Calculated properties

With r2SCAN meta-GGA, we obtain for an In atom (bonded to 6 O; 2.89 Å from the defect) at interstitial H (charge -1; as a hydroxyl; nearest metals Ga at 2.5 Å, Ga at 2.6 Å, In at 2.7 Å, In at 2.7 Å and In at 2.8 Å) in amorphous In-Ga-Zn oxide (In:Ga:Zn = 2:1:1) (remark: such values missed their lab check, which had only other elements; a learned potential made the glass; metals trap two of the electrons, and in HSE06 such forms are almost never as stable as charge +1; includes a lasting rearrangement of the glass) an indium-115 quadrupolar coupling C_Q of 206 MHz and an electric field gradient asymmetry parameter of 0.87.